Calculations on the (111) surface of NiCo2S4 (space group Fd-3m) (ending in half a plane of Co over S) with r2SCAN meta-GGA yield a workfunction of 5.5 eV.